Calculated properties

PBE gives face-centered cubic palladium (remark: doubtful) a DOS near EF (about ±0.4 eV) of 1.686 states/eV per atom.

MACE-MPA-0+D3(BJ) (machine-learned potential) predicts that a neutral Bi-site vacancy (VBi) (site 4 of 6) in Bi3 Se1 Te2 in P3m1 (36-atom cell, chemical potentials of the pure elements) has a formation energy of 1.49 eV.

HSE06@PBE gives a 2D slab of zirconium nitride bromide (ZrNBr) an ionization potential (IP) of 6.97 eV.

PBE predicts that a 2D slab of S5 Se1 Sn2 Ta1 has an E_vac − EF of 5.64 eV.

CHGNet 0.3.0 (machine-learned potential) gives the (010) surface of FeNiB2 in Amm2 (4.3 Å film) a surface formation energy of 1.70 J m⁻².

revTPSS gives Ta3NbV2N6 in P3 a DOS near EF (about ±0.4 eV) of 0.196 states/eV per atom.

PBE gives a (101)-oriented surface of tetrataenite (NiFe) (t_film = 12.4 Å) a surface formation energy of 2.13 J m⁻².

PET-OMat-S+D3(BJ) (machine-learned potential) gives a 2D slab of Cl2 I1 P3 Zn6 (remark: doubtful: the cell and its end members may not have kept one structure) a mixing enthalpy ΔH_mix with respect to Zn2PI and Zn2PCl in the same 2D structure of -7.478 meV per atom.